Q: What does r2SCAN give for an In atom (bonded to 5 O; 2.74 Å from the defect) at interstitial H (charge +1; as a hydroxyl; nearest metals In at 2.6 Å, Ga at 2.6 Å, In at 2.7 Å, Ga at 2.8 Å and In at 2.8 Å) in a-In–Ga–Zn–O with cation ratio In:Ga:Zn = 2:1:1 (remark: not checked against measurements; a learned potential made the glass; without the cell's charged background, about 0.2 eV higher per unit of positive charge; with the core hole its sign may differ)?
A: The initial-state In 1s binding energy relative to the average for indium in the defect-free film is 0.14 eV and the defect-induced initial-state shift in the In 1s binding energy of the same atom is 0.38 eV.

Q: What does r2SCAN give for an Y monovacancy (VY) in cubic Al2 Y1 (Fd-3m, #227)?
A: The defect relaxation volume (192-site supercell) is -5.5 Å^3 and the separation between the vacancy center and the closest yttrium atom is 3.16 Å.

Task: estimate the r²SCAN + a Boltzmann size-effect model result for tetragonal dihafnium silicide (I4/mcm, #140) ((101) top surface, current along [11-1], single crystal with fully diffuse surfaces) (remark: not checked against measurements; its bulk resistivity comes from a calculation that missed its lab check).
Answer: film resistivity ρ at t = 5 nm, T = 295 K 64.4 μΩ cm, film resistivity ρ at t = 10 nm, T = 295 K 47.1 μΩ cm and film resistivity ρ at t = 20 nm, T = 295 K 37.7 μΩ cm

Task: estimate the transition-state theory on HSE06-D3(BJ)//r²SCAN+rVV10 result for the etch step (*Si)SiCl3 + Cl(g) → *Si• + SiCl4(g) (Cl• breaking the last Si-Si back bond; once the site has reacted with 2 Cl2) on dimer-reconstructed Si(100)-(2×1) surface with each dimer atom capped by one Cl (1.18 nm² cell) (remark: this method missed its lab check on barriers; includes the strain of a crowded layer; semilocal DFT tends to lower or remove radicals' barriers; without the halogen atom's spin-orbit coupling).
Answer: log10 of the rate per vacant site in s⁻¹ for barrier crossing from the gas phase, 1 Torr and 25 °C -1.2, log10 of the rate per vacant site in s⁻¹ for barrier crossing from the gas phase, 1 Torr and 250 °C 1.2 and log10 of the rate per vacant site in s⁻¹ for barrier crossing from the gas phase, 1 Torr and 600 °C 2.5

Q: What does r²SCAN+rVV10//rev-vdW-DF2 give for acetylacetonate release MoO(acac)* → MoO* + acac* on molybdenum (111) (acac: acetylacetonate) (remark: the same calculation in rev-vdW-DF2 missed its lab check; only an estimate, as no saddle converged)?
A: The E_TS − E_IS, with the adsorbed reactant as initial state is 1.25 eV.

Q: What does transition-state theory on optB88-vdW//r²SCAN+rVV10 give for the reaction N-H* + Mo(MeCp)(CO)2(NO) → N-Mo(CO)2(NO)* + MeCpH (Mo(MeCp)(CO)2(NO) = dicarbonyl(methylcyclopentadienyl)(nitrosyl)molybdenum) on AlN(0001) with θ(NH2) = 0.75 and θ(NH3) = 0.25 per top-layer Al atom (1.00 nm² cell, gas at 10 Pa) (remark: r2SCAN+rVV10 missed its lab check on sticking probabilities; a higher saddle may lie on the way; the polar slab has an unscreened field; with estimated vibrations)?
A: The log k (base 10, k in s⁻¹) for the surface reaction from the adsorbed state at 250 °C is -14.5.

Task: estimate the TASK result for orthorhombic Ga3 Ni5 (Cmmm, #65) (with the a axis shorter than b) (remark: not checked against measurements).
Answer: areal ballistic conductance for transport normal to the (111) plane 0.586 ×10¹⁵ S/m² and ballistic conductance per area, mean over all planes 0.583 ×10¹⁵ S/m²

Task: estimate the r²SCAN+rVV10 result for a top Al atom (originally bonded to 3 O) carrying 1 HCOO (the surface has 1 H on its O atoms) on pristine amorphous Al2O3 surface (1.11 nm² cell) (remark: one patch of a glass that a learned potential made).
Answer: net Bader charge on the Al atom 2.58 e, total ligand charge by Bader partitioning -0.89 e, outward movement of the Al atom 0.13 Å, shortest surface bond of the Al atom 1.71 Å and no. of Al-surface bonds left 3

Task: estimate the optB86b-vdW on r²SCAN geometries result for Si migration by the vacancy mechanism in TaN (P-6m2) (on Ta's site, paired with a vacancy of Ta) (remark: the same calculation in r2SCAN missed its lab check; a structure wasn't relaxed in its final electronic state).
Answer: extrinsic diffusion activation energy (fixed vacancy concentration) 2.66 eV

Task: estimate the optB86b-vdW on r²SCAN geometries result for Ag diffusing interstitially in tetragonal molybdenum disilicide (I4/mmm, #139) (remark: not checked against measurements).
Answer: migration barrier within the (001) plane 2.47 eV and migration barrier in all three dimensions 3.08 eV

Q: What does transition-state theory on optB88-vdW//r²SCAN+rVV10 give for the reaction Mo(cht)(CO)3 → C10H7MoO3* + H* (by C-H scission; Mo(cht)(CO)3 = tricarbonyl(cycloheptatriene)molybdenum) on clean W(110) surface (1.13 nm² cell, gas at 10 Pa) (remark: r2SCAN+rVV10 missed its lab check on sticking probabilities; the adsorbed molecule has a nearly broken bond)?
A: The Arrhenius activation energy of the reaction from the adsorbed state at 250 °C is 0.48 eV and the log k (base 10, k in s⁻¹) for the surface reaction from the adsorbed state at 250 °C is 8.3.

Task: estimate the transition-state theory with Eckart tunneling on ωB97M-V//ωB97X-D3(BJ) result for the vapor-phase conversion of WCl5 and CH3 into WCl4 and CH3Cl by an abstraction mechanism (remark: not checked against measurements; strong spin-orbit coupling is left out).
Answer: log10 of the high-pressure-limit rate constant (cm³ molecule⁻¹ s⁻¹) at 100 °C -14.1, log10 of the high-pressure-limit rate constant (cm³ molecule⁻¹ s⁻¹) at 200 °C -13.6, log10 of the high-pressure-limit rate constant (cm³ molecule⁻¹ s⁻¹) at 300 °C -13.3 and log10 of the high-pressure-limit rate constant (cm³ molecule⁻¹ s⁻¹) at 400 °C -13.1

Task: estimate the ωB97X-D3(BJ) result for gaseous Y(OMe) (name: methoxoyttrium).
Answer: distance between the yttrium and oxygen atoms 1.944 Å

Task: estimate the rev-vdW-DF2//r²SCAN+rVV10 result for the reaction Zn* + 2 F* + pyridine(g) → Zn vacancy + ZnF2(py)(g) (py = pyridine) at a top Zn atom (originally bonded to 5 F) on (110) facet of ZnF2 (1.65 nm² cell) (remark: not checked against measurements).
Answer: overall reaction energy per atom removed 2.06 eV

Task: estimate the r2SCAN result for S on O's site in alpha-quartz SiO2 (P3221) (net spin 0 μB at charge +2 and 1 μB at charge +1) (remark: it has rearranged away from the named sites; the same atoms are lower as another defect; one charge would lose its carrier to a band; such values missed their lab check).
Answer: E_rel (q = +1, from the q = +2 geometry) 3.47 eV

Q: What does r2SCAN give for a self-trapped hole center in the peroxide configuration (q = +2) in a-InGaZnO4 (quench rate 270 K ps⁻¹) (on atoms within a few Å of an O site at the top of the valence band, originally bonded to Zn at 1.95 Å, In at 2.10 Å, Ga at 2.12 Å, Ga at 2.13 Å, Fermi level at the conduction band minimum, against the perfect film) (remark: a learned potential made the glass; not checked against measurements, and a related check on crystals missed; one site in one model; includes a lasting rearrangement of the glass; the holes would rather be in the valence band)?
A: The ΔE_f (charge +2) is 2.88 eV.

Task: estimate the rev-vdW-DF2//r²SCAN+rVV10 result for the reaction Hf(acac)2* + Hacac(g) → Hf(acac)3* + H* (on O) at a top Hf atom (originally bonded to 6 O) on bare monoclinic HfO2(-111) (1.31 nm² cell) (remark: not checked against measurements; a state may be metastable; crowded by its periodic images; the last uptake includes an O atom's return to its site).
Answer: reaction energy of the ligand's uptake -0.14 eV

Task: estimate the B3LYP-D4/C-PCM result for the aqueous cleavage of the Si-Cl bond of Si(SiH3)3-Cl (a cluster model of silicon after a halogen's etch) by water (helped by HF) (3 further explicit waters, etchant at 1 mol/L, associative path) (remark: this method missed its lab check; the vibrations don't confirm a saddle).
Answer: Gibbs free energy increase at 25 °C between the two points that define the ωB97M-V barrier 45.3 kJ mol⁻¹

Q: What does r²SCAN ΔSCF give for a Ga atom (neighbours O at 1.79, 1.84, 1.85 and 1.92 Å; nearest metal In at 3.00 Å) in a-In–Ga–Zn–O with cation ratio In:Ga:Zn = 4:1:1 (defect-free, quenched sample 2) (remark: not checked against measurements; a learned potential made the glass)?
A: The Ga 2p binding energy relative to the average for gallium in the defect-free film is -0.15 eV.

Task: estimate the transition-state theory on PBE0-D3(BJ) result for the gas-phase reaction Ta(NEt)(OtBu)3 → Ta(NEt)(OH)(OtBu)2 + Me2C=CH2 (remark: not checked against measurements).
Answer: log10[k∞(200 °C)/s⁻¹] -11.8, log10[k∞(300 °C)/s⁻¹] -7.3 and log10[k∞(400 °C)/s⁻¹] -4.1

Task: estimate the ωB97M-V//ωB97X-D3(BJ) result for the gas-phase dissociation TiCl2(OEt)⁻ → TiCl(OEt)⁻ + Cl (remark: not checked against measurements).
Answer: dissociation energy (T = 0 K) 5.12 eV

Q: What does r2SCAN give for hexagonal La3 Sb5 Zr1 (P63/mcm, #193) (r2SCAN structure) (remark: without dispersion, so weakly bound layers or chains may lie too far apart)?
A: The ρ₀λ product along a (constant mean free path approximation) is 62.9 ×10⁻¹⁶ Ω m², the product of bulk resistivity and electron mean free path for current along c, with constant mean free path is 19.3 ×10⁻¹⁶ Ω m² and the resistivity-mean free path product ρλ in the constant-λ approximation (from the orientationally averaged conductivity) is 35.9 ×10⁻¹⁶ Ω m².

Task: estimate the PW6B95-D3(BJ)//ωB97X-D3(BJ) result for the reactant complex of the gas-phase ligand exchange AlH(CH3)2 + SiH2I2 → Al(CH3)2I + SiH3I (singlet) (remark: not checked against measurements).
Answer: H(298 K) − ΣH(free reactants, 298 K) -35.1 kJ mol⁻¹

Q: What does r²SCAN on r²SCAN+rVV10 geometries give for an N atom (in C8H24N4Ta; bonded to 2 C and Ta, and to Ti of the surface; one of 2 alike) of reacted Ta(NMe2)5 (split into C8H24N4Ta (on Si and Ti) and C2H6N (on Ti)) on clean C54-TiSi2(001) slab (coverage 0.64 per nm²) (remark: the thin slab distorts; the surface is metastable, as it has a lower form; other products may be lower)?
A: The ground-state Bader charge of N is -1.28 e, the Bader atomic charge q(N) in the core-hole final state, hole charge counted is -1.21 e and the screening electrons gained by the adsorbate with the core hole (Bader count, which overstates charge transfer) is 0.65.